DFT results

When a wurtzite AlN (10-10) slab model (space group P63mc, 6 cation layers, no substrate) (2 by 1 cell, each surface having taken up 1 H2O for every 31 Å²) is calculated with PBEsol on r²SCAN+rVV10 geometries (remark: not checked against measurements), the energy relative to the bulk wurtzite (P63mc) phase and free H2O at 0 K is 72.3 meV per cation.

We ran PBEsol on r²SCAN+rVV10 geometries on a free-standing (10-10) film of 6 cation layers cut from wurtzite (P63mc) ZnO (2×1 cell, with 5 H2O taken up on each face per 34 Å² cell) (remark: not checked against measurements) and found that its energy relative to the bulk wurtzite (P63mc) phase and free H2O at 0 K is -231.3 meV per cation.

When a wurtzite GaN (11-20) slab model (space group P63mc, 10 cation layers, no substrate) (29 Å² surface cell, 1 H2O added to each of the top and bottom faces) is calculated with PBEsol on r²SCAN+rVV10 geometries (remark: not checked against measurements), the energy relative to the bulk wurtzite (P63mc) phase and free H2O at 0 K is 132.4 meV per cation.